DFT results

Within r²SCAN, Ti on Al's site in InAl3P4 (P-43m) (an ordered alloy) (remark: the spin is unsure) is found to have a number of singly occupied orbitals in the +1 charge state of 0.0, a number of singly occupied orbitals in the 0 charge state of 1, a number of singly occupied orbitals in the -1 charge state of 2, a Ti local moment for q = 0 (PAW sphere) of 0.88 μB and a Ti local moment for q = -1 (PAW sphere) of 1.44 μB.
Within r²SCAN, a Ru substitutional on In in tetragonal InAlP2 (P-4m2, No. 115) (remark: the spin is unsure) is found to have a number of singly occupied orbitals in the +1 charge state of 0.0, a number of singly occupied orbitals in the 0 charge state of 1 and a Ru local moment for q = 0 (PAW sphere) of 0.57 μB.
A Mn interstitial in triclinic Ge4Se3S (P-1, No. 2) (an ordered alloy) was studied in r2SCAN+rVV10 (remark: a lower state may be missing), where its number of singly occupied orbitals in the +2 charge state equals 5, its number of singly occupied orbitals in the +1 charge state equals 4, its number of singly occupied orbitals in the 0 charge state equals 3, its Mn local moment for q = +2 (PAW sphere) equals 4.22 μB, its Mn local moment for q = +1 (PAW sphere) equals 3.82 μB and its Mn local moment for q = 0 (PAW sphere) equals 3.68 μB.
An Ar interstitial in ζ-diniobium pentoxide was studied in r²SCAN (remark: the spin is unsure; a lower state may be missing), where its number of singly occupied orbitals in the +4 charge state equals 0.0 and its number of singly occupied orbitals in the 0 charge state equals 0.0.
Within r2SCAN+rVV10, a K substitutional on Al in cubic Al4Sb3As (P-43m, No. 215) (an ordered alloy) (remark: the spin is unsure) is found to have a number of singly occupied orbitals in the +1 charge state of 1, a number of singly occupied orbitals in the -1 charge state of 1, a number of singly occupied orbitals in the -2 charge state of 0.0, a K local moment for q = +1 (PAW sphere) of 0.03 μB and a K local moment for q = -1 (PAW sphere) of 0.02 μB.
Within r²SCAN, an In substitutional on Si in zircon (ZrSiO4) is found to have a number of singly occupied orbitals in the +3 charge state of 0.0, a number of singly occupied orbitals in the +2 charge state of 1, a number of singly occupied orbitals in the +1 charge state of 0.0, a number of singly occupied orbitals in the -1 charge state of 0.0 and a number of singly occupied orbitals in the -3 charge state of 0.0.
K on Zr's site in HfZrO4 (P-1) (an ordered alloy) was studied in r²SCAN, where its number of singly occupied orbitals in the -1 charge state equals 0.0, its number of singly occupied orbitals in the -2 charge state equals 1 and its number of singly occupied orbitals in the -3 charge state equals 0.0.
Within r2SCAN+rVV10, a B substitutional on Te in rhombohedral dibismuth tritelluride (R-3m, No. 166) (on the 6c site with 3 Bi + 2 Te neighbours at a mean 3.36 Å) is found to have a number of singly occupied orbitals in the +5 charge state of 0.0, a number of singly occupied orbitals in the +4 charge state of 1 and a B local moment for q = +4 (PAW sphere) of 0.03 μB.
C on Se's site in cristobalite-like GeSe2 (I-42d) was studied in r2SCAN+rVV10, where its number of singly occupied orbitals in the +2 charge state equals 0.0, its number of singly occupied orbitals in the +1 charge state equals 1 and its C local moment for q = +1 (PAW sphere) equals 0.33 μB.
Within r2SCAN+rVV10, Si on Te's site in Mg3CdTe4 (P-43m) (an ordered alloy) (remark: the spin is unsure) is found to have a number of singly occupied orbitals in the +4 charge state of 0.0, a number of singly occupied orbitals in the +2 charge state of 0.0, a number of singly occupied orbitals in the 0 charge state of 2, a number of singly occupied orbitals in the -1 charge state of 1, a number of singly occupied orbitals in the -2 charge state of 0.0 and a Si local moment for q = 0 (PAW sphere) of 0.41 μB.
Within r2SCAN+rVV10, a Pb substitutional on Cd in cadmoselite (cadmium(II) selenide) is found to have a number of singly occupied orbitals in the +2 charge state of 0.0, a number of singly occupied orbitals in the +1 charge state of 1, a number of singly occupied orbitals in the 0 charge state of 0.0 and a Pb local moment for q = +1 (PAW sphere) of 0.10 μB.
Within r²SCAN, Pd on Mg's site in MgZn3Se4 (P-43m) (an ordered alloy) (remark: the spin is unsure) is found to have a number of singly occupied orbitals in the 0 charge state of 2, a number of singly occupied orbitals in the -1 charge state of 1, a Pd local moment for q = 0 (PAW sphere) of 0.93 μB and a Pd local moment for q = -1 (PAW sphere) of 0.60 μB.
Within r²SCAN, a Zr substitutional on Zn in cubic MgZn7Se8 (F-43m, No. 216) (an ordered alloy, on the 4b site with 4 Se neighbours at a mean 2.47 Å) (remark: the spin is unsure) is found to have a number of singly occupied orbitals in the +2 charge state of 0.0, a number of singly occupied orbitals in the +1 charge state of 1, a number of singly occupied orbitals in the 0 charge state of 2, a Zr local moment for q = +1 (PAW sphere) of 0.67 μB and a Zr local moment for q = 0 (PAW sphere) of 1.19 μB.
Within r²SCAN, Pd on Mg's site in MgAl2O4 spinel (Fd-3m) (remark: the spin is unsure) is found to have a number of singly occupied orbitals in the +3 charge state of 1, a number of singly occupied orbitals in the +2 charge state of 2, a number of singly occupied orbitals in the +1 charge state of 3, a number of singly occupied orbitals in the 0 charge state of 2, a number of singly occupied orbitals in the -1 charge state of 1 and a number of singly occupied orbitals in the -2 charge state of 0.0.
Within r2SCAN+rVV10, a Rh substitutional on Mg in tetragonal MgZnSe2 (P-4m2, No. 115) (an ordered alloy) (remark: the spin is unsure) is found to have a number of singly occupied orbitals in the +2 charge state of 1, a number of singly occupied orbitals in the +1 charge state of 2, a number of singly occupied orbitals in the 0 charge state of 3, a number of singly occupied orbitals in the -1 charge state of 2, a Rh local moment for q = +2 (PAW sphere) of 0.60 μB and a Rh local moment for q = +1 (PAW sphere) of 1.22 μB.
Within r²SCAN, a Mo substitutional on Al in cubic Ga7AlAs8 (F-43m, No. 216) (an ordered alloy) (remark: the spin is unsure) is found to have a number of singly occupied orbitals in the +1 charge state of 2, a number of singly occupied orbitals in the -1 charge state of 0.0 and a Mo local moment for q = +1 (PAW sphere) of 1.69 μB.
Within r²SCAN, a Se substitutional on O in Y3Al5O12 garnet is found to have a number of singly occupied orbitals in the +6 charge state of 0.0, a number of singly occupied orbitals in the +4 charge state of 0.0, a number of singly occupied orbitals in the +2 charge state of 0.0, a number of singly occupied orbitals in the +1 charge state of 1, a number of singly occupied orbitals in the 0 charge state of 0.0 and a Se local moment for q = +1 (PAW sphere) of 0.38 μB.
Within r²SCAN, Bi on Pb's site in PbZrO3 (Pbam) (on the 4h site with 8 O neighbours at a mean 2.73 Å) is found to have a number of singly occupied orbitals in the +3 charge state of 0.0, a number of singly occupied orbitals in the +1 charge state of 0.0 and a number of singly occupied orbitals in the -5 charge state of 0.0.
Within r²SCAN, interstitial Pd in hexagonal La2O3 (P-3m1) (remark: the spin is unsure; a lower state may be missing) is found to have a number of singly occupied orbitals in the -2 charge state of 0.0.
Within r²SCAN, a Bi substitutional on Ga in 3C-gallium monophosphide is found to have a number of singly occupied orbitals in the +2 charge state of 0.0, a number of singly occupied orbitals in the +1 charge state of 1, a number of singly occupied orbitals in the 0 charge state of 0.0 and a Bi local moment for q = +1 (PAW sphere) of 0.01 μB.
An Ag interstitial in bixbyite scandium sesquioxide was studied in r²SCAN (remark: the spin is unsure; a lower state may be missing), where its number of singly occupied orbitals in the +3 charge state equals 2, its number of singly occupied orbitals in the +2 charge state equals 1, its number of singly occupied orbitals in the +1 charge state equals 0.0, its Ag local moment for q = +3 (PAW sphere) equals 0.57 μB and its Ag local moment for q = +2 (PAW sphere) equals 0.34 μB.
A Mn substitutional on Li in trigonal lithium metaniobate was studied in r²SCAN, where its number of singly occupied orbitals in the 0 charge state equals 4 and its number of singly occupied orbitals in the -2 charge state equals 4.
A Ru interstitial in zinc-blende indium monoantimonide (F-43m, No. 216) was studied in r2SCAN+rVV10 (remark: the spin is unsure; a lower state may be missing; the guest may have taken a host atom's site), where its number of singly occupied orbitals in the +2 charge state equals 0.0.
Within r²SCAN, Ir on Zn's site in MgZnO2 (Pmc21) (an ordered alloy) (remark: the spin is unsure) is found to have a number of singly occupied orbitals in the +3 charge state of 0.0, a number of singly occupied orbitals in the +2 charge state of 1, a number of singly occupied orbitals in the +1 charge state of 2, a number of singly occupied orbitals in the 0 charge state of 3, an Ir local moment for q = +2 (PAW sphere) of 0.62 μB and an Ir local moment for q = +1 (PAW sphere) of 1.37 μB.